Computed values

| compound | system | functional | remark | result |
|---|---|---|---|---|
| yttrium-doped wurtzite AlN (4.17% of cation sites) | no applied stress, one SQS realization with cell contents Al$_{46}$Y$_{2}$N$_{48}$ | DFT (LDA) | not checked against measurements | unit-cell parameter a 3.117 Å; c-axis lattice constant 4.971 Å |
| a-In–Ga–Zn–O with cation ratio In:Ga:Zn = 10:1:1 | O atom (bonded to 4 In; 3.20 Å from the defect) at interstitial H (charge -1; as H on metal; nearest metals In at 1.8 Å, In at 2.1 Å, In at 2.9 Å, In at 2.9 Å and In at 3.2 Å) | DFT-r2SCAN | not checked against measurements; a learned potential made the glass; usually not the lowest form at this charge; without the cell's charged background, about 0.2 eV higher per unit of positive charge; with the core hole its sign may differ | initial-state chemical shift of the O 1s binding energy from its mean in the defect-free film -0.13 eV; initial-state O 1s core-level shift (CLS) from the same atom's binding energy in the pristine structure -0.17 eV |
| the gas-phase reaction IrHF4 → IrF3 + HF | - | r2SCAN-D4//PBE0-D3(BJ) | not checked against measurements; spin-orbit coupling is treated only roughly; a ground state's spin is unsure | ΔH$_{rxn}$ at 298 K 79.8 kJ/mol |
| the gas-phase reaction HfCl4 + Si(OH)(NH2)3 → Hf(OSi(NH2)3)Cl3 + HCl | second reactant: a molecular model of a silanol on nitride; surface modeled: silicon nitride | transition-state theory with Eckart tunneling on PW6B95-D3(BJ)//ωB97X-D3(BJ) | not checked against measurements; another of the model's groups binds in the highest saddle, which may lie too low; overstated, as the saddle lies below the reactants | decadic logarithm of the reaction rate constant in cm³ per molecule per second at 100 °C in the high-pressure limit -9.7; decadic logarithm of the reaction rate constant in cm³ per molecule per second at 200 °C in the high-pressure limit -10.7; decadic logarithm of the reaction rate constant in cm³ per molecule per second at 300 °C in the high-pressure limit -11.6; decadic logarithm of the reaction rate constant in cm³ per molecule per second at 400 °C in the high-pressure limit -12.2 |
| TiN(111) with a mixed O/OH termination (O:OH = 2:1) filling all sites of the next N layer | Mo atom (bonded to O and 4 Cl) of intact adsorbed MoOCl4, coverage 1.08 × 10¹⁴ cm⁻² | PBEsol ΔSCF on r2SCAN+rVV10 geometries | its lab check passed, but had no case like this; an idealized termination; its calibration, in a metal, may not carry over; a bond of the surface opens; about the mean of a spin-split line; less sure for a transition metal in a compound | Mo 3d5/2 core-electron binding energy (CEBE) from E$_{F}$ on a scale anchored to one measured line 228.92 eV |
| amorphous Al$_{2}$O$_{3}$ surface with an OH density of 7.2 nm⁻² | reaction Mo(CO)6 → Mo(CO)5* + CO at a full inhibitor layer of pyridine (bound by pyridine → pyridine*; 0.9 per nm²), 1.11 nm² surface unit cell, gas-phase pressure of 10 Pa | transition-state theory on optB88-vdW//r2SCAN+rVV10 | not checked against measurements; one patch of a glass that a learned potential made; the slab has a lower form; with estimated vibrations | log10 of the net turnover frequency in s⁻¹ at 150 °C, neglecting competing reactions -1.5; log10 of the net turnover frequency in s⁻¹ at 250 °C, neglecting competing reactions -1.2; log10 of the net turnover frequency in s⁻¹ at 350 °C, neglecting competing reactions -1.1 |
| F_O in amorphous In-Ga-Zn-O (In:Ga:Zn = 1:3:2) | mean over sites, E$_{F}$ = E$_{c}$, versus ½F$_{2}$ and ½O$_{2}$ | HISS | a learned potential made the glass; not checked against measurements; some of its traps are shallow in r2SCAN, and may ionise in a larger cell | E$_{form}$, charge state -1 0.33 eV |
| gas-phase dissociative ionization e⁻ + MoCl5(SMe2) → MoCl5⁺ + Me2S + 2 e⁻ | - | B2GP-PLYP-D3(BJ)//ωB97X-D3(BJ) | not checked against measurements | thermodynamic threshold (T = 0 K) 9.87 eV |